Q: What does r2SCAN0+SOC give for SrRbCsSe$_{2}$O$_{8}$ (R3m) (remark: doubtful: the cell and its end members may not have kept one structure)?
A: The enthalpy of mixing ΔH$_{mix}$ from the R-3m end members Rb$_{2}$SrSe$_{2}$O$_{8}$ and Cs$_{2}$SrSe$_{2}$O$_{8}$ is 4.339 meV per atom.